DFT results

## elpasolite-type K2LiFeF6, Br_F center, 1 of 24 replaced
r2SCAN+rVV10 results
substitution energy E_sub: 3.76 eV